Calculated properties

[r²SCAN] Au8AlGe2 (Immm): ħω_p (intraband, unscreened) = 5.09 eV, minimum unscreened ħω_p over polarizations = 4.18 eV, localized surface plasmon resonance quality factor −ε1/ε2 at 633 nm = 0.61, solar absorptivity of the opaque material = 27 %, daylight transmittance of a 10 nm film = 20 %, spectral width of the indefinite-permittivity range = 0.00 eV
[r²SCAN] YCo4Si6 (I-42m): ħω_p (intraband, unscreened) = 2.64 eV, minimum unscreened ħω_p over polarizations = 1.56 eV, lowest bulk plasmon energy = 19.63 eV, solar absorptivity of the opaque material = 55 %, daylight transmittance of a 10 nm film = 24 %, spectral width of the indefinite-permittivity range = 0.00 eV